Relaxed structures from a DFT study of the etch step *NH2 + *NH → *N + NH3(g) (NH3 forming from NH2 and a neighbouring NH; once the site has reacted with 3 HCl) on bare TiN(100)

They can include metastable forms and reference structures, such as a clean host or a free molecule. Learned potentials proposed many of the starting structures, and made any amorphous part.

A slab (Cl3H3N52Ti52), relaxed in r2SCAN+rVV10 with the first 52 atoms held:
110
Lattice="10.77 0 0 0 10.77 0 0 0 22.5" pbc="T T F"
N 0 0 6
Ti 2.071 0.414 6
N 4.142 0.828 6
Ti 6.213 1.243 6
N 8.285 1.657 6
Ti 10.356 2.071 6
N 1.657 2.485 6
Ti 3.728 2.9 6
N 5.799 3.314 6
Ti 7.87 3.728 6
N 9.941 4.142 6
Ti 1.243 4.557 6
N 3.314 4.971 6
Ti 5.385 5.385 6
N 7.456 5.799 6
Ti 9.527 6.213 6
N 0.828 6.628 6
Ti 2.9 7.042 6
N 4.971 7.456 6
Ti 7.042 7.87 6
N 9.113 8.285 6
Ti 0.414 8.699 6
N 2.485 9.113 6
Ti 4.557 9.527 6
N 6.628 9.941 6
Ti 8.699 10.356 6
Ti 0 0 8.112
N 2.071 0.414 8.112
Ti 4.142 0.828 8.112
N 6.213 1.243 8.112
Ti 8.285 1.657 8.112
N 10.356 2.071 8.112
Ti 1.657 2.485 8.112
N 3.728 2.9 8.112
Ti 5.799 3.314 8.112
N 7.87 3.728 8.112
Ti 9.941 4.142 8.112
N 1.243 4.557 8.112
Ti 3.314 4.971 8.112
N 5.385 5.385 8.112
Ti 7.456 5.799 8.112
N 9.527 6.213 8.112
Ti 0.828 6.628 8.112
N 2.9 7.042 8.112
Ti 4.971 7.456 8.112
N 7.042 7.87 8.112
Ti 9.113 8.285 8.112
N 0.414 8.699 8.112
Ti 2.485 9.113 8.112
N 4.557 9.527 8.112
Ti 6.628 9.941 8.112
N 8.699 10.356 8.112
Ti 2.08 0.389 10.228
N 4.142 0.828 10.241
Ti 6.212 1.215 10.216
N 8.28 1.649 10.236
Ti 10.349 2.093 10.197
N 1.652 2.491 10.243
Ti 3.721 2.896 10.223
N 5.797 3.309 10.232
Ti 7.883 3.719 10.204
Ti 1.211 4.574 10.215
N 3.301 4.98 10.238
Ti 5.375 5.384 10.2
N 7.45 5.797 10.229
Ti 9.54 6.209 10.211
Ti 2.875 7.067 10.241
N 4.98 7.453 10.244
Ti 7.066 7.891 10.211
Ti 0.42 8.687 10.175
Ti 4.564 9.531 10.215
Ti 8.696 10.338 10.234
N 0.002 0.006 10.254
N 9.933 4.14 10.252
N 0.824 6.639 10.271
N 9.127 8.282 10.272
N 2.487 9.116 10.287
N 6.636 9.936 10.267
Ti 10.675 0.147 12.225
Ti 4.229 0.861 12.233
Ti 8.236 1.658 12.237
Ti 1.652 2.589 12.226
Ti 5.779 3.334 12.219
Ti 3.323 5.001 12.23
Ti 7.444 5.758 12.209
N 9.463 6.139 12.238
Ti 5.013 7.424 12.236
N 6.211 1.261 12.341
N 10.344 2.075 12.328
N 7.835 3.713 12.322
N 1.243 4.586 12.342
N 7.074 7.841 12.335
N 4.578 9.521 12.304
N 3.724 2.91 12.38
Ti 9.887 4.12 12.439
N 5.385 5.379 12.374
Ti 0.784 6.55 12.356
N 2.888 7.049 12.395
Ti 9.072 8.229 12.363
Ti 2.684 9.046 12.412
N 8.755 10.327 12.385
N 2.034 0.436 12.478
Ti 6.667 9.93 12.468
H 2.089 0.276 13.501
N 10.533 7.753 13.822
H 0.303 8.409 14.381
H 10.118 7.077 14.469
Cl 9.901 4.206 14.775
Cl 2.432 9.278 14.77
Cl 6.586 9.933 14.78

A slab (Cl3H3N52Ti52), relaxed in r2SCAN+rVV10 with the first 52 atoms held:
110
Lattice="10.77 0 0 0 10.77 0 0 0 22.5" pbc="T T F"
N 0 0 6
Ti 2.071 0.414 6
N 4.142 0.828 6
Ti 6.213 1.243 6
N 8.285 1.657 6
Ti 10.356 2.071 6
N 1.657 2.485 6
Ti 3.728 2.9 6
N 5.799 3.314 6
Ti 7.87 3.728 6
N 9.941 4.142 6
Ti 1.243 4.557 6
N 3.314 4.971 6
Ti 5.385 5.385 6
N 7.456 5.799 6
Ti 9.527 6.213 6
N 0.828 6.628 6
Ti 2.9 7.042 6
N 4.971 7.456 6
Ti 7.042 7.87 6
N 9.113 8.285 6
Ti 0.414 8.699 6
N 2.485 9.113 6
Ti 4.557 9.527 6
N 6.628 9.941 6
Ti 8.699 10.356 6
Ti 0 0 8.112
N 2.071 0.414 8.112
Ti 4.142 0.828 8.112
N 6.213 1.243 8.112
Ti 8.285 1.657 8.112
N 10.356 2.071 8.112
Ti 1.657 2.485 8.112
N 3.728 2.9 8.112
Ti 5.799 3.314 8.112
N 7.87 3.728 8.112
Ti 9.941 4.142 8.112
N 1.243 4.557 8.112
Ti 3.314 4.971 8.112
N 5.385 5.385 8.112
Ti 7.456 5.799 8.112
N 9.527 6.213 8.112
Ti 0.828 6.628 8.112
N 2.9 7.042 8.112
Ti 4.971 7.456 8.112
N 7.042 7.87 8.112
Ti 9.113 8.285 8.112
N 0.414 8.699 8.112
Ti 2.485 9.113 8.112
N 4.557 9.527 8.112
Ti 6.628 9.941 8.112
N 8.699 10.356 8.112
Ti 2.073 0.41 10.225
N 4.142 0.827 10.241
Ti 6.202 1.245 10.218
N 8.282 1.657 10.232
Ti 10.378 2.074 10.197
Ti 3.697 2.894 10.223
N 5.789 3.311 10.234
Ti 7.857 3.753 10.202
N 9.935 4.142 10.227
Ti 1.237 4.565 10.217
N 3.311 4.98 10.242
Ti 5.398 5.381 10.205
Ti 9.514 6.228 10.212
Ti 2.881 7.059 10.236
N 4.979 7.452 10.242
Ti 7.07 7.836 10.21
Ti 0.434 8.689 10.177
Ti 4.538 9.522 10.217
N 6.635 9.93 10.238
Ti 8.72 10.333 10.239
N 1.651 2.491 10.278
N 7.452 5.793 10.253
N 0.823 6.634 10.27
N 9.128 8.285 10.266
N 2.485 9.118 10.292
N 0.008 10.768 10.252
Ti 10.668 0.156 12.236
Ti 4.226 0.864 12.234
Ti 8.235 1.651 12.219
Ti 5.796 3.332 12.228
Ti 9.898 4.117 12.215
Ti 3.312 4.996 12.235
N 9.48 6.135 12.239
Ti 5.015 7.415 12.234
Ti 6.665 9.937 12.224
N 10.322 2.084 12.319
N 3.742 2.913 12.335
N 7.857 3.702 12.32
N 5.376 5.374 12.334
N 7.068 7.872 12.333
Ti 9.071 8.231 12.35
N 4.606 9.521 12.334
N 2.039 0.38 12.424
N 6.214 1.244 12.387
Ti 1.654 2.613 12.43
N 1.224 4.598 12.358
Ti 7.457 5.76 12.449
Ti 0.784 6.563 12.357
N 2.894 7.043 12.39
Ti 2.701 9.049 12.434
N 8.739 10.331 12.419
H 2.05 0.427 13.459
N 10.545 7.761 13.821
H 0.317 8.412 14.382
H 10.055 7.135 14.466
Cl 1.616 2.427 14.767
Cl 7.542 5.785 14.779
Cl 2.475 9.247 14.77

A slab (Cl3N51Ti52), relaxed in r2SCAN+rVV10 with the first 52 atoms held:
106
Lattice="10.77 0 0 0 10.77 0 0 0 22.5" pbc="T T F"
N 0 0 6
Ti 2.071 0.414 6
N 4.142 0.828 6
Ti 6.213 1.243 6
N 8.285 1.657 6
Ti 10.356 2.071 6
N 1.657 2.485 6
Ti 3.728 2.9 6
N 5.799 3.314 6
Ti 7.87 3.728 6
N 9.941 4.142 6
Ti 1.243 4.557 6
N 3.314 4.971 6
Ti 5.385 5.385 6
N 7.456 5.799 6
Ti 9.527 6.213 6
N 0.828 6.628 6
Ti 2.9 7.042 6
N 4.971 7.456 6
Ti 7.042 7.87 6
N 9.113 8.285 6
Ti 0.414 8.699 6
N 2.485 9.113 6
Ti 4.557 9.527 6
N 6.628 9.941 6
Ti 8.699 10.356 6
Ti 0 0 8.112
N 2.071 0.414 8.112
Ti 4.142 0.828 8.112
N 6.213 1.243 8.112
Ti 8.285 1.657 8.112
N 10.356 2.071 8.112
Ti 1.657 2.485 8.112
N 3.728 2.9 8.112
Ti 5.799 3.314 8.112
N 7.87 3.728 8.112
Ti 9.941 4.142 8.112
N 1.243 4.557 8.112
Ti 3.314 4.971 8.112
N 5.385 5.385 8.112
Ti 7.456 5.799 8.112
N 9.527 6.213 8.112
Ti 0.828 6.628 8.112
N 2.9 7.042 8.112
Ti 4.971 7.456 8.112
N 7.042 7.87 8.112
Ti 9.113 8.285 8.112
N 0.414 8.699 8.112
Ti 2.485 9.113 8.112
N 4.557 9.527 8.112
Ti 6.628 9.941 8.112
N 8.699 10.356 8.112
Ti 0.412 8.704 10.139
Ti 2.062 0.421 10.237
N 4.137 0.828 10.246
Ti 6.212 1.221 10.214
N 8.288 1.654 10.245
Ti 10.38 2.066 10.209
Ti 3.707 2.894 10.216
N 5.796 3.308 10.239
Ti 7.872 3.723 10.214
N 9.942 4.141 10.244
Ti 1.252 4.542 10.211
N 3.316 4.975 10.242
Ti 5.386 5.385 10.216
N 7.46 5.802 10.242
Ti 9.537 6.23 10.244
Ti 2.883 7.05 10.24
N 4.971 7.456 10.244
Ti 7.046 7.893 10.208
Ti 4.571 9.535 10.212
Ti 8.691 10.343 10.24
N 1.657 2.486 10.27
N 0.828 6.627 10.254
N 9.117 8.287 10.257
N 2.486 9.118 10.256
N 6.627 9.94 10.271
N 10.766 10.766 10.26
Ti 4.135 0.846 12.245
Ti 8.257 1.649 12.236
Ti 5.802 3.321 12.226
Ti 9.931 4.137 12.236
Ti 3.329 4.978 12.239
Ti 7.465 5.773 12.23
Ti 4.976 7.443 12.237
Ti 10.752 0.111 12.281
N 6.205 1.26 12.334
N 10.343 2.057 12.322
N 3.747 2.909 12.333
N 1.24 4.587 12.325
Ti 0.849 6.534 12.276
N 7.055 7.856 12.322
Ti 9.001 8.261 12.283
Ti 2.581 9.129 12.273
N 4.527 9.523 12.328
N 2.06 0.391 12.363
N 7.87 3.719 12.376
N 5.394 5.383 12.376
N 9.538 6.226 12.399
N 2.889 7.054 12.396
N 8.725 10.346 12.363
Ti 1.683 2.488 12.465
Ti 6.62 9.966 12.464
Cl 0.431 8.698 13.866
Cl 1.642 2.552 14.789
Cl 6.584 9.914 14.789

A slab (Cl3N51Ti52), relaxed in r2SCAN+rVV10 with the first 52 atoms held:
106
Lattice="10.77 0 0 0 10.77 0 0 0 22.5" pbc="T T F"
N 0 0 6
Ti 2.071 0.414 6
N 4.142 0.828 6
Ti 6.213 1.243 6
N 8.285 1.657 6
Ti 10.356 2.071 6
N 1.657 2.485 6
Ti 3.728 2.9 6
N 5.799 3.314 6
Ti 7.87 3.728 6
N 9.941 4.142 6
Ti 1.243 4.557 6
N 3.314 4.971 6
Ti 5.385 5.385 6
N 7.456 5.799 6
Ti 9.527 6.213 6
N 0.828 6.628 6
Ti 2.9 7.042 6
N 4.971 7.456 6
Ti 7.042 7.87 6
N 9.113 8.285 6
Ti 0.414 8.699 6
N 2.485 9.113 6
Ti 4.557 9.527 6
N 6.628 9.941 6
Ti 8.699 10.356 6
Ti 0 0 8.112
N 2.071 0.414 8.112
Ti 4.142 0.828 8.112
N 6.213 1.243 8.112
Ti 8.285 1.657 8.112
N 10.356 2.071 8.112
Ti 1.657 2.485 8.112
N 3.728 2.9 8.112
Ti 5.799 3.314 8.112
N 7.87 3.728 8.112
Ti 9.941 4.142 8.112
N 1.243 4.557 8.112
Ti 3.314 4.971 8.112
N 5.385 5.385 8.112
Ti 7.456 5.799 8.112
N 9.527 6.213 8.112
Ti 0.828 6.628 8.112
N 2.9 7.042 8.112
Ti 4.971 7.456 8.112
N 7.042 7.87 8.112
Ti 9.113 8.285 8.112
N 0.414 8.699 8.112
Ti 2.485 9.113 8.112
N 4.557 9.527 8.112
Ti 6.628 9.941 8.112
N 8.699 10.356 8.112
Ti 0.416 8.7 10.139
Ti 2.091 0.403 10.241
Ti 6.186 1.236 10.213
N 8.279 1.653 10.241
Ti 10.359 2.063 10.21
N 1.659 2.487 10.244
Ti 3.737 2.878 10.214
N 5.798 3.317 10.238
Ti 7.865 3.727 10.219
N 9.942 4.141 10.24
Ti 1.248 4.565 10.213
N 3.315 4.971 10.244
Ti 5.379 5.402 10.213
N 7.459 5.799 10.243
Ti 9.533 6.23 10.241
Ti 2.91 7.063 10.238
Ti 7.022 7.863 10.211
Ti 4.549 9.53 10.212
N 6.627 9.939 10.246
Ti 8.709 10.346 10.241
N 4.139 0.825 10.27
N 0.833 6.632 10.257
N 4.97 7.46 10.27
N 9.109 8.285 10.255
N 2.482 9.114 10.26
N 0.007 10.768 10.256
Ti 8.272 1.651 12.23
Ti 1.678 2.483 12.236
Ti 5.8 3.304 12.232
Ti 9.924 4.143 12.23
Ti 3.33 4.988 12.234
Ti 7.461 5.783 12.237
Ti 6.617 9.956 12.24
Ti 10.741 0.101 12.278
N 6.224 1.248 12.333
N 3.727 2.92 12.33
N 5.391 5.367 12.328
Ti 0.846 6.525 12.277
N 7.069 7.872 12.327
Ti 9.016 8.264 12.277
Ti 2.602 9.139 12.285
N 4.547 9.529 12.3
N 2.046 0.396 12.36
N 10.358 2.061 12.366
N 7.868 3.719 12.378
N 1.243 4.566 12.368
N 9.537 6.224 12.399
N 2.874 7.054 12.363
N 8.71 10.345 12.396
Ti 4.14 0.858 12.482
Ti 4.977 7.425 12.474
Cl 0.394 8.701 13.87
Cl 4.154 0.853 14.794
Cl 5.025 7.45 14.786
